Relaxed structures from a DFT study of these cases:
- an O vacancy with 2 N in place of 2 O beside it near the interface of amorphous SiO2 on amorphous InGaZnO4
- an O vacancy near the interface of amorphous SiO2 on amorphous InGaZnO4

They can include metastable forms and reference structures, such as a clean host or a free molecule. Learned potentials proposed many of the starting structures, and made any amorphous part.

A periodic cell (Ga20In20N2O147Si35Zn20, charge +2), relaxed in r2SCAN:
244
Lattice="11 0 0 0 11 0 0 0 26.3236" pbc="T T T"
O 6.831 4.58 0.018
Si 9.264 10.161 0.088
O 7.565 10.031 0.202
O 6.638 1.936 0.383
O 4.53 10.354 0.41
O 9.707 0.609 0.525
Zn 0.478 5.811 0.521
Zn 8.759 2.196 0.592
O 4.579 3.821 0.588
O 1.512 7.517 0.556
Ga 6.201 0.211 0.745
O 2.04 2.562 0.766
O 1.841 10.476 0.862
In 5.393 5.835 0.979
O 9.596 6.033 1.069
O 6.725 7.441 1.148
O 9.965 9.085 1.116
Ga 0.794 8.886 1.838
Zn 2.955 3.946 1.961
In 8.697 7.596 1.969
O 9.017 3.311 2.14
In 1.674 1.121 2.241
O 1.057 4.837 2.198
Zn 4.43 9.596 2.482
O 5.998 10.985 2.548
O 4.267 5.501 2.73
O 2.508 8.594 2.797
Ga 10.605 3.8 2.887
O 5.912 2.968 3.159
O 10.785 7.71 3.171
O 0.542 10.423 3.254
O 3.346 0.047 3.357
O 3.067 2.625 3.438
Zn 7.782 2.703 3.428
O 0.38 2.231 3.508
Zn 3.562 7.147 3.575
O 8.063 8.669 3.647
Ga 5.546 4.624 3.84
Zn 0.683 6.105 3.776
Zn 7.389 10.438 3.803
O 7.009 5.74 3.885
In 4.909 1.331 3.953
O 4.98 8.441 4.066
Ga 2.101 9.912 4.12
O 8.445 1.054 4.258
O 10.238 4.858 4.385
Zn 6.644 7.52 4.643
In 10.486 0.824 4.788
O 2.283 6.405 4.856
In 9.78 8.353 4.911
Ga 2.405 2.288 5.134
O 6.163 10.969 5.337
In 8.434 5.128 5.422
O 7.191 3.381 5.521
O 4.734 4.736 5.508
O 1.501 0.728 5.555
O 2.456 9.19 5.725
Zn 4.913 9.386 5.844
O 4.114 1.901 5.874
O 8.291 7.205 5.948
O 9.794 10.169 5.892
Ga 3.021 5.141 6.006
In 7.582 1.319 6.239
O 1.873 3.733 6.163
O 0.066 7.269 6.264
O 9.951 2.408 6.426
Ga 1.845 7.653 6.513
O 5.858 7.795 6.693
Ga 5.673 3.678 6.786
Zn 0.094 3.862 6.901
O 9.521 5.024 7.324
In 1.959 10.651 7.345
O 2.973 6.402 7.359
O 4.164 10.226 7.455
Ga 4.514 1.042 7.571
O 6.077 1.983 7.627
N 8.992 2.216 7.577
Ga 7.428 8.046 7.655
Zn 10.041 9.729 7.75
O 6.695 4.943 7.782
Ga 10.135 6.762 7.821
Zn 5.032 6.456 7.902
O 4.194 4.092 8.067
O 1.618 8.652 8.214
O 2.822 1.396 8.347
Ga 8.192 3.908 8.407
O 0.242 0 8.502
N 9.126 8.207 8.46
Ga 2.672 3.211 8.692
O 0.857 3.486 8.782
Zn 9.786 1.207 9.078
O 0.364 6.185 9.076
O 6.678 8.777 9.23
O 4.333 7.466 9.432
O 8.111 0.172 9.495
In 2.272 6.956 9.464
In 4.735 9.458 9.483
O 5.017 0.542 9.621
Zn 5.31 4.142 9.777
Ga 6.682 1.205 9.857
O 7.039 3.041 9.865
Ga 10.914 4.59 9.914
O 9.046 4.647 9.99
Zn 0.981 9.557 9.986
O 3.522 3.022 10.419
In 8.45 9.19 10.384
O 6.213 5.761 10.581
O 2.893 9.979 10.597
O 3.346 5.633 10.694
In 3.188 1.001 10.763
O 9.848 2.001 10.934
O 10.37 10.043 10.896
Ga 7.968 5.734 11.139
O 1.444 7.97 11.188
Ga 4.765 6.671 11.286
O 9.033 7.156 11.539
Zn 2.615 4.187 11.649
O 0.658 4.803 11.552
Ga 10.711 0.614 11.786
O 6.503 1.39 11.832
In 8.182 2.804 11.811
O 1.412 1.315 11.929
O 4.813 8.407 12.032
In 0.206 6.831 12.363
O 7.554 9.448 12.356
O 7.7 4.624 12.604
In 2.794 8.856 12.712
O 3.934 0.799 12.766
Si 5.472 1.221 13.146
O 4.61 5.753 13.127
Zn 8.562 8.019 13.282
Zn 8.033 0.089 13.385
Zn 0.528 4.048 13.395
O 10.013 10.946 13.407
O 2.219 6.918 13.516
Ga 5.843 9.105 13.487
O 2.482 4.259 13.576
O 10.319 5.522 13.748
O 10.434 8.319 13.669
O 8.43 2.008 13.799
O 1.423 10.104 13.846
In 2.034 1.245 13.928
In 6.096 4.442 13.939
O 6.141 10.941 13.916
O 5.413 2.584 13.955
Si 3.182 5.7 13.989
O 0.049 2.407 14.127
Si 10.852 9.777 14.2
O 6.955 7.84 14.399
O 4.164 9.142 14.521
Si 9.595 2.411 14.885
Si 9.838 5.393 15.292
O 9.208 3.901 15.425
O 6.442 5.444 15.591
O 3.539 5.708 15.556
O 8.807 6.579 15.669
Si 7.191 6.835 15.709
O 10.339 9.902 15.727
O 2.459 1.868 15.75
O 9.688 1.413 16.14
Si 4.099 9.577 16.116
O 0.192 5.473 16.154
O 5.385 10.49 16.42
O 2.775 10.413 16.521
O 7.905 10.638 16.665
Si 9.497 10.904 16.696
O 4.511 3.676 16.922
Si 3.729 5.083 17.044
Si 2.573 0.951 17.067
O 6.713 7.541 17.07
O 4.195 8.31 17.1
Si 6.516 0.12 17.361
O 6.332 1.738 17.396
O 2.244 4.9 17.686
Si 0.704 5.406 17.678
Si 4.999 2.512 17.931
Si 5.318 7.474 17.916
O 1.259 1.055 17.99
O 3.813 1.411 18.011
O 4.651 6.008 18.013
O 10.047 10.696 18.186
O 0.592 6.912 18.271
O 10.72 4.433 18.514
O 6.401 10.587 18.886
Si 0.044 0.696 18.98
O 10.146 1.994 19.316
O 5.307 3.162 19.384
O 5.725 8.084 19.365
Si 1.073 7.347 19.741
O 2.556 8.002 19.664
Si 10.412 3.5 19.8
Si 5.779 9.596 19.993
O 0.581 0.017 20.331
O 0.088 8.427 20.437
O 4.229 9.903 20.373
O 3.135 4.215 20.455
Si 4.7 3.913 20.669
O 9.136 4.04 20.661
O 1.148 6.017 20.65
O 0.71 3.454 20.758
Si 3.267 8.733 20.93
O 5.386 5.36 20.955
Si 1.745 4.61 21.152
Si 0.597 9.724 21.287
O 6.574 9.735 21.386
O 4.027 7.592 21.801
O 2.102 9.42 21.816
O 4.889 3.008 21.994
Si 8.787 3.967 22.239
Si 5.037 6.387 22.156
O 7.472 3.075 22.521
O 6.444 7.037 22.58
O 10.693 9.985 22.581
O 1.91 4.751 22.747
O 5.969 0.877 22.921
O 8.546 5.45 22.895
O 8.888 8.107 22.85
Si 6.625 10.402 22.875
Si 6.038 2.477 22.992
O 10.1 3.413 23.005
O 8.207 10.652 23.149
Si 7.9 6.897 23.219
O 4.384 5.529 23.401
Si 9.374 9.574 23.375
Si 2.919 5.057 23.95
O 5.946 9.49 24.018
O 5.701 2.969 24.509
Si 10.508 3.447 24.569
O 0.665 2.35 24.837
O 2.916 3.685 24.834
O 2.387 6.339 24.813
O 7.697 6.923 24.849
O 9.679 9.568 24.963
O 2.912 0.93 25.233
O 10.86 4.936 25.168
O 2.785 9.119 25.176
O 9.07 3.197 25.326
Si 2.16 2.385 25.47
In 8.696 5.27 25.739
In 6.283 8.386 25.653
Si 2.743 7.594 25.779
Si 3.001 10.499 26.023
Si 5.872 3.267 26.083
O 4.302 7.345 26.285

A periodic cell (Ga20In20N2O147Si35Zn20, charge +2), relaxed in r2SCAN:
244
Lattice="11 0 0 0 11 0 0 0 26.3236" pbc="T T T"
O 6.881 4.534 0.026
Si 9.338 10.088 0.103
O 7.638 9.966 0.214
O 4.658 10.258 0.304
O 6.713 1.878 0.397
O 9.792 0.538 0.522
Zn 8.846 2.12 0.519
Zn 0.477 5.752 0.535
O 4.643 3.744 0.609
O 1.551 7.443 0.561
Ga 6.276 0.146 0.748
O 2.104 2.494 0.769
In 5.406 5.797 0.934
O 1.997 10.396 0.881
O 9.585 6.008 0.999
O 10.044 9.024 1.145
O 6.657 7.463 1.159
In 8.671 7.568 1.862
Ga 0.885 8.749 1.887
Zn 3.001 3.864 1.964
O 9.116 3.253 2.072
In 1.85 1.011 2.24
O 1.067 4.726 2.204
Zn 4.548 9.434 2.537
O 6.061 10.857 2.544
O 4.246 5.445 2.674
O 2.658 8.463 2.826
Ga 10.7 3.605 2.872
O 5.973 2.85 3.143
O 10.902 7.545 3.178
O 0.689 10.258 3.231
Zn 7.837 2.585 3.261
O 3.491 10.925 3.384
O 0.489 2.058 3.478
O 3.158 2.519 3.461
O 8.157 8.601 3.579
Ga 5.516 4.524 3.725
O 6.988 5.63 3.773
Zn 0.758 5.933 3.795
Zn 3.607 7.017 3.751
Zn 7.509 10.366 3.764
In 5.032 1.215 4.01
O 8.608 0.965 4.096
O 5.064 8.334 4.201
Ga 2.244 9.799 4.158
O 10.293 4.58 4.479
Zn 6.748 7.451 4.567
In 10.642 0.55 4.698
In 9.838 8.148 4.89
O 2.297 6.171 4.958
Ga 2.503 2.153 5.161
O 4.68 4.654 5.371
In 8.351 5.067 5.351
O 6.366 10.973 5.353
O 1.694 0.512 5.497
O 7.227 3.288 5.525
O 2.507 8.945 5.724
O 8.283 7.084 5.808
O 4.24 1.848 5.927
Zn 5.187 9.38 5.932
O 9.945 9.939 5.896
In 7.95 1.327 6.107
O 1.784 3.532 6.213
Ga 3.054 4.931 6.234
Zn 10.803 3.737 6.27
O 0.017 6.983 6.32
O 10.058 1.898 6.36
Ga 1.806 7.426 6.5
Ga 5.619 3.683 6.634
O 6.019 7.887 6.923
O 9.326 4.732 7.278
In 2.182 10.377 7.303
O 3.075 6.366 7.417
O 4.332 10.191 7.513
O 6.068 2.139 7.627
Ga 4.555 1.019 7.69
O 6.438 5.009 7.71
Zn 10.345 9.308 7.742
O 3.932 3.916 7.834
Ga 10.103 6.4 7.928
Ga 7.497 8.205 7.888
Zn 10.825 1.505 8.076
N 7.506 1.958 8.105
Zn 5.106 6.565 8.05
O 1.479 8.475 8.165
O 2.791 1.242 8.274
O 0.415 10.791 8.344
Ga 2.42 3.033 8.494
Ga 7.815 4.044 8.583
N 9.195 7.972 8.561
O 0.591 3.107 8.761
O 0.462 5.763 9.002
O 6.948 9.421 9.243
In 2.241 6.87 9.451
O 4.273 7.652 9.465
O 5.09 0.712 9.69
In 4.88 9.567 9.733
Zn 4.876 4.117 9.787
Ga 6.773 1.443 9.875
O 8.928 4.868 9.871
O 6.641 3.382 10.021
Ga 10.729 4.205 10.062
Zn 1.019 9.661 10.062
O 3.189 3.039 10.254
O 6.426 6.4 10.437
O 3.633 5.538 10.539
In 8.589 9.086 10.59
O 10.293 10.31 10.64
O 2.911 10.097 10.662
In 3.156 1.108 10.922
O 9.919 2.646 10.999
O 7.925 0.875 11.137
O 1.435 8 11.098
Ga 7.967 5.848 11.19
Ga 4.866 6.761 11.308
Ga 10.495 0.936 11.544
O 0.679 4.89 11.501
Zn 2.578 4.295 11.582
O 9.131 7.204 11.62
O 1.267 1.399 11.865
In 7.993 2.904 11.92
O 4.787 8.543 11.978
O 5.828 2.48 12.288
In 0.203 6.887 12.345
O 7.555 9.326 12.438
O 7.601 4.792 12.647
In 2.766 8.961 12.725
O 3.69 1.047 12.973
Zn 7.939 0.198 13.069
O 4.603 5.8 13.08
O 9.949 0.077 13.175
Zn 0.487 4.084 13.31
O 2.228 6.992 13.433
Si 5.202 1.513 13.463
O 2.466 4.335 13.506
Zn 8.528 7.942 13.485
Ga 5.822 9.215 13.454
O 6.034 0.098 13.559
O 10.411 8.434 13.578
O 10.335 5.578 13.733
O 1.351 10.204 13.774
O 8.284 2.082 13.875
In 5.948 4.229 13.927
Si 3.174 5.765 13.942
In 1.788 1.342 13.956
Si 10.754 9.934 14.033
O 10.912 2.511 14.109
O 6.763 7.893 14.42
O 4.122 9.252 14.467
O 5.182 2.491 14.726
Si 9.475 2.507 14.904
Si 9.764 5.475 15.244
O 9.121 4.007 15.428
O 6.351 5.405 15.489
O 3.464 5.773 15.522
O 8.682 6.672 15.454
Si 7.036 6.812 15.638
O 10.236 10.076 15.558
O 2.201 1.978 15.796
Si 4.085 9.711 16.058
O 9.636 1.544 16.18
O 0.046 5.633 16.188
O 5.383 10.641 16.266
O 2.752 10.529 16.455
Si 9.452 0.003 16.636
O 7.87 10.711 16.649
O 4.449 3.793 16.994
Si 3.629 5.165 17.029
Si 2.508 1.043 17.059
O 6.664 7.457 17.063
O 4.23 8.471 17.068
Si 6.475 0.215 17.302
O 6.332 1.827 17.397
O 2.135 4.947 17.635
Si 0.604 5.465 17.683
O 3.803 1.475 17.938
Si 4.981 2.584 17.906
Si 5.268 7.539 17.892
O 4.483 6.139 18.005
O 1.282 1.067 18.103
O 10.057 10.716 18.095
O 0.537 6.944 18.338
O 10.641 4.457 18.505
O 6.303 10.623 18.804
Si 10.996 0.697 18.979
O 10.083 1.996 19.305
O 5.703 8.124 19.343
O 5.32 3.155 19.391
O 2.542 8.032 19.691
Si 10.366 3.503 19.779
Si 1.076 7.344 19.794
Si 5.764 9.639 19.955
O 0.453 10.996 20.349
O 3.121 4.128 20.444
O 4.231 9.937 20.402
O 0.084 8.39 20.526
O 0.681 3.444 20.713
Si 4.696 3.897 20.663
O 9.122 4.064 20.683
O 1.201 6.001 20.678
O 5.322 5.376 20.918
Si 3.264 8.769 20.948
Si 1.743 4.559 21.138
Si 0.577 9.725 21.317
O 6.618 9.775 21.321
O 4.027 7.626 21.822
O 2.102 9.478 21.822
O 4.929 3.024 22.009
Si 5.018 6.392 22.135
Si 8.812 3.945 22.262
O 7.514 3.035 22.542
O 6.456 6.99 22.538
O 10.702 9.966 22.635
O 1.917 4.651 22.741
Si 6.641 10.379 22.838
O 5.988 0.855 22.906
O 8.893 8.06 22.862
Si 6.068 2.452 22.992
O 10.152 3.395 22.986
O 8.55 5.403 22.998
Si 7.882 6.872 23.237
O 8.213 10.602 23.188
O 4.375 5.523 23.382
Si 9.382 9.523 23.401
Si 2.924 5.013 23.931
O 5.942 9.437 23.944
O 5.746 2.918 24.523
Si 10.565 3.4 24.549
O 0.721 2.305 24.835
O 2.959 3.656 24.847
O 2.36 6.296 24.776
O 7.646 6.912 24.862
O 9.716 9.476 24.981
O 2.976 0.881 25.228
O 10.901 4.882 25.17
O 2.809 9.063 25.15
O 9.111 3.142 25.278
Si 2.219 2.336 25.467
In 8.717 5.227 25.648
In 6.224 8.399 25.634
Si 2.749 7.535 25.744
Si 3.095 10.435 25.991
Si 5.934 3.209 26.095
O 4.311 7.269 26.215

A periodic cell (Ga20In20N2O147Si35Zn20, charge +3, net moment 1 μB), relaxed in r2SCAN:
244
Lattice="11 0 0 0 11 0 0 0 26.3236" pbc="T T T"
O 6.906 4.521 0.034
Si 9.378 10.065 0.089
O 7.675 9.944 0.196
O 4.672 10.237 0.31
O 6.762 1.865 0.433
Zn 8.934 2.088 0.447
O 9.84 0.498 0.565
O 4.683 3.704 0.645
Zn 0.493 5.732 0.551
O 1.574 7.417 0.573
Ga 6.305 0.118 0.725
O 2.118 2.478 0.783
O 2.007 10.367 0.884
In 5.425 5.772 0.951
O 9.601 5.979 1.01
O 10.074 8.981 1.115
O 6.662 7.45 1.161
In 8.679 7.553 1.833
Ga 0.899 8.725 1.882
O 9.198 3.238 2.004
Zn 3.021 3.846 1.974
In 1.829 0.982 2.231
O 1.095 4.718 2.235
Zn 4.547 9.423 2.519
O 6.066 10.847 2.523
O 4.272 5.417 2.7
O 2.663 8.455 2.836
Ga 10.73 3.596 2.897
Zn 7.872 2.494 3.057
O 10.92 7.525 3.177
O 0.68 10.248 3.243
O 6.051 2.843 3.26
O 3.485 10.919 3.375
O 0.521 2.05 3.502
O 3.21 2.526 3.49
O 8.165 8.585 3.551
Zn 3.616 7.002 3.735
Zn 7.512 10.343 3.742
Ga 5.524 4.514 3.786
O 7.013 5.594 3.792
Zn 0.761 5.921 3.823
In 5.037 1.19 3.978
O 8.567 0.969 4.072
O 5.076 8.31 4.19
Ga 2.239 9.792 4.158
O 10.316 4.529 4.532
Zn 6.767 7.438 4.549
In 10.612 0.57 4.708
In 9.841 8.154 4.861
O 2.312 6.176 4.974
Ga 2.533 2.158 5.167
In 8.372 5.049 5.344
O 6.344 10.921 5.321
O 4.72 4.661 5.442
O 1.71 0.533 5.493
O 2.54 8.966 5.737
O 7.197 3.318 5.786
O 8.297 7.08 5.794
O 4.339 1.895 5.948
Zn 5.137 9.334 5.926
O 9.919 9.945 5.867
In 7.812 1.343 6.089
Ga 3.069 4.937 6.224
O 9.91 1.862 6.341
O 1.811 3.512 6.261
O 0.044 7.045 6.308
Zn 10.781 3.668 6.392
Ga 1.836 7.448 6.509
Ga 5.57 3.575 6.736
O 6.023 7.872 6.932
O 9.326 4.84 7.292
In 2.145 10.418 7.303
O 3.077 6.346 7.443
O 4.316 10.153 7.528
Ga 4.602 0.968 7.643
Zn 10.313 9.385 7.714
O 6.346 1.655 7.765
O 3.952 3.83 7.845
O 6.347 4.948 7.858
Ga 10.126 6.49 7.893
Ga 7.484 8.257 7.889
Zn 5.096 6.577 8.052
O 1.484 8.513 8.181
O 2.838 1.218 8.253
Zn 10.404 1.473 8.285
O 0.371 10.876 8.316
Ga 2.349 2.976 8.415
N 8.684 2.354 8.601
Ga 7.887 4.182 8.608
N 9.189 8.036 8.556
O 0.513 3.099 8.676
O 0.464 5.793 8.968
O 6.934 9.511 9.216
In 2.233 6.883 9.459
O 4.264 7.673 9.479
Ga 6.668 1.456 9.684
Zn 4.835 4.125 9.7
In 4.848 9.594 9.745
O 4.99 0.704 9.833
O 6.598 3.333 9.998
Ga 10.755 4.246 10.013
O 8.946 4.932 9.958
Zn 0.975 9.659 10.023
O 3.099 3.054 10.203
O 3.666 5.543 10.525
O 6.474 6.525 10.452
In 8.566 9.149 10.567
O 10.269 10.38 10.624
O 2.837 10.104 10.699
In 3.096 1.123 10.883
O 7.776 0.959 11.037
O 9.968 2.672 11.035
O 1.409 8.007 11.09
Ga 8.002 5.966 11.209
Ga 4.87 6.809 11.268
O 0.682 4.924 11.47
Ga 10.536 0.963 11.568
Zn 2.578 4.31 11.551
O 9.152 7.313 11.64
In 8.008 2.961 11.785
O 1.274 1.461 11.907
O 4.784 8.586 11.974
In 0.205 6.911 12.361
O 7.542 9.402 12.436
O 5.777 2.668 12.483
O 7.637 4.828 12.595
In 2.749 8.991 12.706
Zn 7.942 0.266 13.001
O 3.673 1.084 12.968
O 4.603 5.861 13.064
O 9.952 0.101 13.171
Zn 0.467 4.081 13.248
O 2.227 7.024 13.439
Si 5.151 1.493 13.473
O 2.465 4.36 13.472
Zn 8.546 8.037 13.496
Ga 5.815 9.237 13.452
O 6.035 0.151 13.568
O 10.432 8.461 13.609
O 10.336 5.587 13.718
O 8.296 2.131 13.765
O 1.354 10.243 13.79
In 6.017 4.424 13.866
Si 3.166 5.785 13.926
In 1.765 1.371 13.98
Si 10.759 9.967 14.048
O 10.925 2.547 14.158
O 6.786 7.933 14.424
O 4.119 9.293 14.459
O 5.214 2.605 14.673
Si 9.439 2.537 14.864
Si 9.768 5.486 15.232
O 9.069 4.036 15.378
O 6.365 5.457 15.513
O 3.494 5.749 15.498
O 8.707 6.702 15.457
O 10.231 10.12 15.561
Si 7.071 6.865 15.658
O 2.397 1.98 15.764
O 9.534 1.567 16.139
Si 4.075 9.712 16.064
O 0.052 5.598 16.178
O 5.355 10.673 16.262
O 2.744 10.517 16.5
Si 9.416 0.03 16.631
O 7.843 10.689 16.651
O 4.481 3.766 16.972
Si 3.651 5.145 17.008
O 4.245 8.457 17.046
Si 2.538 1.05 17.071
O 6.687 7.493 17.082
Si 6.459 0.203 17.315
O 6.319 1.82 17.392
O 2.158 4.914 17.601
Si 0.628 5.442 17.672
Si 4.988 2.583 17.945
Si 5.274 7.536 17.896
O 1.236 1.142 18.007
O 3.799 1.482 17.999
O 4.509 6.121 17.977
O 10.036 10.756 18.082
O 0.586 6.921 18.322
O 10.664 4.444 18.5
O 6.279 10.615 18.811
Si 0.005 0.721 18.951
O 10.088 2 19.327
O 5.343 3.181 19.406
O 5.686 8.118 19.351
O 2.569 8.006 19.707
Si 10.384 3.509 19.789
Si 1.095 7.33 19.788
Si 5.755 9.63 19.974
O 0.537 10.986 20.273
O 3.144 4.148 20.447
O 4.227 9.931 20.428
O 0.094 8.393 20.483
O 0.708 3.439 20.708
Si 4.716 3.918 20.686
O 9.142 4.08 20.684
O 1.198 5.997 20.691
O 5.346 5.394 20.936
Si 3.267 8.755 20.972
Si 1.76 4.56 21.146
Si 0.585 9.729 21.273
O 6.621 9.761 21.33
O 2.088 9.456 21.828
O 4.04 7.626 21.856
O 4.951 3.041 22.026
Si 5.037 6.398 22.164
Si 8.832 3.95 22.262
O 7.537 3.034 22.546
O 6.474 6.999 22.572
O 10.669 10.014 22.552
O 1.944 4.632 22.749
Si 6.634 10.374 22.847
O 5.992 0.855 22.889
O 8.919 8.065 22.864
Si 6.091 2.449 22.998
O 10.188 3.407 22.967
O 8.569 5.403 23.008
Si 7.912 6.876 23.248
O 8.202 10.597 23.211
O 4.4 5.514 23.402
Si 9.397 9.539 23.38
Si 2.946 4.998 23.942
O 5.925 9.448 23.961
O 5.781 2.886 24.543
Si 10.596 3.401 24.53
O 0.742 2.299 24.836
O 2.371 6.279 24.779
O 2.986 3.644 24.866
O 7.688 6.918 24.876
O 9.781 9.511 24.952
O 2.988 0.865 25.241
O 9.127 3.132 25.232
O 10.922 4.871 25.179
O 2.827 9.039 25.156
Si 2.238 2.323 25.476
In 8.741 5.213 25.646
In 6.228 8.372 25.625
Si 2.765 7.512 25.75
Si 3.109 10.413 25.993
Si 5.971 3.187 26.111
O 4.326 7.239 26.224

A periodic cell (Ga20In20N2O147Si35Zn20, charge +4), relaxed in r2SCAN:
244
Lattice="11 0 0 0 11 0 0 0 26.3236" pbc="T T T"
O 6.887 4.519 0.008
Si 9.311 10.073 0.143
O 7.614 9.942 0.215
O 6.728 1.871 0.425
O 4.604 10.229 0.353
Zn 8.905 2.107 0.492
Zn 0.458 5.7 0.549
O 1.505 7.402 0.514
O 4.667 3.699 0.63
Ga 6.253 0.132 0.713
O 9.74 0.481 0.737
O 2.096 2.494 0.733
O 1.921 10.36 0.821
In 5.394 5.754 0.926
O 9.563 5.936 1.023
O 9.981 8.935 1.129
O 6.627 7.426 1.171
Ga 0.808 8.681 1.811
Zn 2.993 3.836 1.947
In 8.62 7.486 1.882
In 1.75 0.988 2.145
O 9.119 3.244 2.082
O 1.06 4.726 2.258
Zn 4.482 9.444 2.424
O 6.002 10.917 2.52
O 4.279 5.383 2.711
O 2.55 8.401 2.762
Ga 10.671 3.646 2.933
Zn 7.821 2.46 3.128
O 10.838 7.49 3.178
O 0.595 10.213 3.166
O 3.357 10.893 3.305
O 0.426 2.038 3.426
O 3.092 2.506 3.432
O 6.025 2.838 3.424
Zn 3.589 6.997 3.637
O 8.076 8.547 3.615
Ga 5.53 4.543 3.832
Zn 7.367 10.3 3.751
In 4.861 1.204 3.947
O 7.013 5.633 3.891
Zn 0.77 5.936 3.852
O 4.985 8.341 4.083
Ga 2.152 9.717 4.05
O 8.441 0.956 4.217
In 10.493 0.507 4.497
O 10.334 4.545 4.613
Zn 6.663 7.448 4.657
In 9.792 8.152 4.856
O 2.347 6.237 4.962
Ga 2.345 2.176 5.109
O 6.129 10.855 5.282
In 8.421 5.042 5.376
O 1.415 0.624 5.511
O 4.776 4.626 5.516
O 2.457 9.068 5.701
Zn 4.848 9.345 5.844
O 9.849 9.985 5.78
O 4.04 1.74 5.872
O 8.322 7.07 5.948
O 7.33 3.351 5.99
In 7.467 1.19 6.169
O 1.819 3.627 6.17
Ga 3.099 4.972 6.208
O 0.058 7.045 6.259
O 10.147 2.119 6.412
Ga 1.828 7.529 6.494
O 5.929 7.876 6.692
Zn 0.015 3.985 6.777
Ga 5.643 3.643 6.88
N 9.305 1.79 7.253
In 1.917 10.557 7.282
O 3.011 6.399 7.43
O 9.316 4.919 7.457
O 4.125 10.165 7.492
Ga 4.418 0.993 7.6
O 6.045 1.884 7.665
Ga 7.397 8.159 7.741
Zn 10.052 9.655 7.663
Ga 10.076 6.734 7.83
O 3.952 3.94 7.889
Zn 4.98 6.693 7.923
O 6.311 5.116 7.961
O 1.47 8.623 8.174
O 2.695 1.283 8.341
O 0.145 0.019 8.379
N 9.103 8.208 8.487
Ga 2.437 3.086 8.584
O 0.62 3.402 8.707
Ga 7.885 4.445 8.689
O 0.368 6.098 8.991
Zn 9.82 1.163 9.237
O 6.662 8.918 9.283
O 8.05 0.334 9.4
In 2.23 6.965 9.481
O 4.257 7.593 9.486
O 4.936 0.629 9.645
In 4.705 9.554 9.62
Ga 6.6 1.375 9.73
Zn 4.995 4.382 9.741
O 6.938 3.228 9.815
Ga 10.841 4.567 9.922
Zn 0.915 9.606 9.997
O 8.986 4.858 10.14
O 3.318 3.062 10.299
In 8.426 9.342 10.429
O 3.508 5.591 10.601
O 6.274 5.961 10.618
O 2.794 10.046 10.648
In 3.094 1.068 10.774
O 10.327 10.324 10.817
O 9.79 2.167 10.959
O 1.383 8.001 11.14
Ga 4.793 6.78 11.335
Ga 7.947 5.932 11.357
O 0.655 4.881 11.514
Zn 2.578 4.251 11.609
O 9.051 7.34 11.616
O 6.437 1.531 11.753
In 8.078 2.92 11.841
Ga 10.676 0.811 11.892
O 1.376 1.484 11.973
O 4.803 8.551 12.008
In 0.179 6.912 12.395
O 7.558 9.589 12.383
O 3.894 0.874 12.738
O 7.647 4.721 12.704
In 2.773 8.969 12.723
Si 5.43 1.332 13.084
O 4.596 5.88 13.12
O 9.986 0.021 13.433
Zn 0.515 4.124 13.386
Zn 8.582 8.201 13.372
Zn 8.011 0.197 13.491
O 2.468 4.362 13.527
O 2.208 7.018 13.479
Ga 5.816 9.226 13.507
O 10.302 5.59 13.742
O 10.47 8.427 13.702
O 8.392 2.111 13.814
O 1.424 10.235 13.828
O 6.1 0.074 13.882
O 5.326 2.701 13.875
In 2.049 1.365 13.968
In 6.031 4.533 14.033
Si 3.163 5.796 13.973
O 0 2.489 14.106
Si 10.873 9.888 14.236
O 6.932 7.959 14.395
O 4.143 9.226 14.511
Si 9.564 2.515 14.906
Si 9.824 5.495 15.3
O 9.187 4.006 15.441
O 3.536 5.758 15.529
O 6.424 5.57 15.632
O 8.791 6.699 15.629
Si 7.176 6.962 15.719
O 2.41 2.001 15.79
O 10.386 10.017 15.759
O 9.668 1.509 16.149
Si 4.086 9.661 16.118
O 0.178 5.591 16.154
O 5.403 10.532 16.397
O 2.776 10.533 16.485
O 7.916 10.697 16.628
Si 9.502 10.998 16.718
O 4.547 3.746 16.9
Si 3.73 5.136 17.03
Si 2.561 1.05 17.089
O 6.688 7.672 17.067
O 4.156 8.39 17.097
Si 6.527 0.164 17.35
O 6.342 1.781 17.362
O 2.241 4.925 17.644
Si 0.714 5.474 17.675
Si 5.029 2.576 17.916
Si 5.288 7.556 17.912
O 1.256 1.112 18.023
O 3.821 1.496 18.006
O 4.635 6.082 17.987
O 10.025 10.78 18.21
O 0.665 6.966 18.295
O 10.709 4.506 18.493
O 6.419 10.627 18.873
Si 0.035 0.763 19.015
O 10.127 2.064 19.325
O 5.377 3.213 19.363
O 5.707 8.134 19.365
O 2.627 8.055 19.703
Si 10.417 3.574 19.785
Si 1.149 7.388 19.77
Si 5.82 9.639 20.002
O 0.567 0.068 20.358
O 3.184 4.202 20.41
O 4.292 9.967 20.442
O 0.15 8.457 20.462
O 0.741 3.494 20.699
Si 4.752 3.943 20.652
O 9.171 4.143 20.681
O 1.239 6.05 20.672
O 5.399 5.408 20.938
Si 3.321 8.791 20.977
Si 1.803 4.611 21.116
Si 0.633 9.767 21.304
O 6.666 9.727 21.372
O 2.143 9.489 21.837
O 4.078 7.644 21.855
O 4.958 3.045 21.985
Si 5.075 6.414 22.159
Si 8.841 3.981 22.252
O 7.536 3.076 22.523
O 6.503 7.027 22.585
O 10.724 10.005 22.601
O 1.98 4.66 22.717
O 6.019 0.869 22.855
O 8.954 8.092 22.925
Si 6.666 10.39 22.864
Si 6.097 2.463 22.963
O 10.176 3.404 22.966
O 8.592 5.423 23.036
O 8.233 10.627 23.221
Si 7.937 6.902 23.268
O 4.436 5.526 23.399
Si 9.429 9.577 23.416
Si 2.978 4.996 23.915
O 5.943 9.502 24.006
O 5.774 2.887 24.514
Si 10.587 3.381 24.525
O 0.742 2.281 24.8
O 3.002 3.629 24.82
O 2.385 6.256 24.768
O 7.692 6.928 24.896
O 9.784 9.607 25
O 2.81 9.024 25.13
O 2.987 0.856 25.219
O 10.911 4.851 25.178
O 9.133 3.1 25.254
Si 2.24 2.32 25.429
In 8.73 5.199 25.625
In 6.223 8.357 25.626
Si 2.737 7.5 25.73
Si 3.061 10.402 25.966
Si 5.952 3.187 26.08
O 4.288 7.25 26.255
